Within r²SCAN, L12 Mn3Ge is found to have a shear modulus G of 68 GPa and a Young's modulus E of 160 GPa.
tetragonal Ag2GaAlS4 [#82] was studied in G0W0 with spin-orbit coupling, where its theoretical Eg equals 2.90 eV.
orthorhombic Na2FeCl4 [#55] (ion: Na, by: vacancy, directions: 1) was studied in a search for hops corrected in HSE06 (with a learned potential, which alone relaxed some or all structures), where its Na vacancy migration barrier along the lowest-energy path (HSE06) equals 0.19 eV.
Within RPBE, a L10 FePd(101) slab [#123] is found to have a RPBE adsorption energy of N of 0.26 eV.
Within HSE06, tetragonal Zn4BeS5 [#119] is found to have a theoretical min. direct gap of 3.81 eV.
Within the study of a defect in HSE06 (with r2SCAN+rVV10's lattice and size correction), Te_Sn in rhombohedral Sn2O3 [#148] is found to have a HSE06 donor ionization energy of 2.36 eV, a defect acceptor charge transition level (CTL) relative to EV from the HSE06 hybrid functional of 1.64 eV and a depth of the deepest CTL from the closest band edge (HSE06 hybrid functional) of 1.60 eV.
V5Mn4Os [P4/mmm] was studied in PBEsol, where its ⟨γ⟩_Wulff equals 3.45 J/m2, its flatness of the crystal's equilibrium form equals 1, its degree of elongation of the equilibrium particle shape equals 1.01, its ECS sphericity equals 0.96 and its 5 nm particle formation energy equals 0.036 eV per atom.
Within r²SCAN, tetragonal ZrPt2Si2 [#139] is found to have a formation energy per atom of -0.88 eV per atom.